## amorphous indium gallium zinc oxide with an atomic ratio of In:Ga:Zn = 5:1:3, O atom (bonded to 1 In, 1 Ga and 1 Zn; to 1 In, 1 Ga and 2 Zn without the defect; 2.89 Å from the defect) at an O vacancy (charge +2; the missing O was bonded to 2 In and 2 Zn; nearest metals Zn at 2.3 Å, In at 2.6 Å, Zn at 2.8 Å, In at 2.8 Å and Ga at 3.1 Å)
HSE06 on r2SCAN geometries results
remark: such values missed their lab check; a learned potential made the glass; includes a lasting rearrangement of the glass
¹⁷O quadrupolar coupling constant C_Q: 4.82 MHz

## GaN in the zinc blende structure with beryllium occupying 8.33% of the cation sites and oxygen 8.33% of the anion sites, zero external stress, random alloy modelled by one Ga44Be4N44O4 SQS
r2SCAN meta-GGA results
remark: not checked against measurements
E − Ewz: 7.9 meV per formula unit

## aqueous conversion of [TeO2(OH)]⁻ (trigonal pyramidal, singlet) to [TeO(OH)3]⁻ (seesaw, singlet), stoichiometry completed with H₂O(l)
r2SCAN-D4/SMD//B3LYP-D4 with no outer waters results
remark: not checked against measurements
standard Gibbs energy change (ΔG°, 25 °C): 8.7 kJ/mol

## Ga2O3 (amorphous), Ga atom (bonded to 5 O; 2.49 Å from the defect) at interstitial H (charge +1; as a hydroxyl; nearest metals Ga at 2.4 Å, Ga at 2.5 Å, Ga at 2.6 Å, Ga at 2.7 Å and Ga at 3.2 Å)
r2SCAN meta-GGA results
remark: such values missed their lab check; a learned potential made the glass; the sign means little, as η is near 1
C_Q(⁷¹Ga): -16.2 MHz
EFG asymmetry parameter η: 0.99

## bare TiN(100), reaction Hf(NO3)4 → HfN3O9* + NO3* (in which further bonds part too), 1.16 nm² cell, gas at 10 Pa
transition-state theory on optB88-vdW//r2SCAN+rVV10 results
remark: r2SCAN+rVV10 missed its lab check on sticking probabilities; a lower, reacted state exists; an upper limit; no saddle was found
log10 of the reactive sticking coefficient at 250 °C: 0.0

## Si(111), with one Br on each top Si atom, etch step (*Si)3SiBr + HBr(g) → (*Si)2SiBr2 + *SiH (HBr breaking the Si-Si back bond), 1.15 nm² cell
r2SCAN+rVV10 results
r(Si-Br) at the TS, bond formed: 3.00 Å
r(Si-H) at the TS, bond formed: 1.67 Å
Br-H separation at the saddle point (bond broken in the reaction): 2.13 Å
Si-Si distance at the transition state, a bond that the reaction breaks: 2.71 Å
lower bound on the imaginary-mode wavenumber of the transition state: 303 cm-1

## Pd2In3 (P-3m1), (10-10) top surface, current in that plane and perpendicular to [-12-10], single crystal with fully diffuse surfaces
r2SCAN + a Boltzmann size-effect model results
remark: not checked against measurements; its bulk resistivity comes from a calculation that missed its lab check
295 K resistivity of a square nanowire, 5 nm × 5 nm cross-section: 35.1 μΩ-cm
295 K resistivity of a square nanowire, 10 nm × 10 nm cross-section: 24.8 μΩ-cm
295 K resistivity of a square nanowire, 20 nm × 20 nm cross-section: 18.7 μΩ-cm

## amorphous indium gallium zinc oxide with an atomic ratio of In:Ga:Zn = 3:1:2, In atom (bonded to 6 O at 2.07 to 2.37 Å), melt-quench model no. 1, without defects
HSE06 on r2SCAN geometries results
remark: such values missed their lab check, which had only other elements; a learned potential made the glass
nuclear quadrupole interaction constant C_Q(¹¹⁵In): 230 MHz

## gaseous Rh(NH2), name: amidorhodium
r2SCAN-D4//ωB97X-D3(BJ) results
remark: the singlet is spin-contaminated, so the true gap is probably about twice this
ΔE(triplet → singlet) excluding zero-point energy: 0.23 eV

## L10 InMg
RPBE + Boltzmann transport results
remark: the same calculation in r2SCAN missed its lab check
a-axis phonon-limited resistivity at 673 K: 13.2 μΩ-cm
phonon-limited electrical resistivity along c at 673 K: 16.5 μΩ-cm
directionally averaged electron-phonon resistivity at 673 K: 14.2 μΩ-cm

## Ti diffusion along the Σ9 (114)[1-10] symmetric tilt grain boundary in bcc W
RPBE results
remark: the same calculation in r2SCAN missed its lab check
Ea along [1-10], with any defect formation energy included: 3.03 eV
Ea along [22-1], with any defect formation energy included: 3.87 eV
change in diffusion activation energy from bulk to boundary (direction of lowest activation energy): -1.94 eV
activation enthalpy of s·δ·Dgb relative to volume diffusion, lowest-energy direction: -2.39 eV

## monoclinic HfO2 (P21/c), interstitial Ag, net spin 0 μB at charge +1 and 1 μB at charge 0
HSE06 hybrid DFT results
remark: one charge is never the lowest (negative U)
mass-weighted structural difference ΔQ = (Σ mi ΔR_i²)^½ between charge states +1 and 0: 2.68 amu^½ Å
largest single-atom relaxation between charge states +1 and 0: 0.15 Å

## wurtzite-type GaN with yttrium substituted on 33.3% of the cation sites, (0001) epitaxial film, biaxial strain of -3%, alloy modelled by one Ga32Y16N48 SQS, spatially uniform P reversal passing through hexagonal BN-like layers
DFT-LDA results
half the switched polarization along c: 124.5 μC cm⁻²

## Σ51 (551)[1-10] symmetric tilt grain boundary in fcc Ir
r2SCAN meta-GGA results
smallest distance between two Ir atoms: 2.40 Å

## amorphous indium gallium zinc oxide with an atomic ratio of In:Ga:Zn = 2:1:1, O atom (neighbours Zn at 2.00 Å (which has 3 O), In at 2.06 Å (5 O), In at 2.11 Å (5 O); 2.92 Å from the defect) at an O vacancy (charge 0; the missing O was bonded to 3 In and 1 Zn; nearest metals Zn at 1.8 Å, In at 1.9 Å, In at 2.1 Å, In at 2.2 Å and In at 3.6 Å), smeared by 1 eV, energy axis anchored to the peak position measured for ZnO
LAK with a full core hole on r2SCAN geometries results
remark: not checked against measurements; a learned potential made the glass; includes a lasting rearrangement of the glass
absolute height of the 1st of 5 peaks in the oxygen K-edge absorption spectrum: 0.70 Mb
oxygen K-edge photoabsorption cross section at peak 2 of 5: 0.69 Mb
σ_peak (O K-edge XAS, peak 3 of 5): 0.69 Mb
O K-edge absorption cross section at the 4th of 5 peaks: 0.42 Mb
O K-edge absorption cross section at the 5th of 5 peaks: 0.47 Mb

## the intermediate in the aqueous cleavage of the Si-Cl bond of Si(OH)3-Cl by water, 3 further explicit waters, in pure water, associative path; at this point: adduct
B3LYP-D4/C-PCM results
Si–Cl distance to the leaving group: 2.428 Å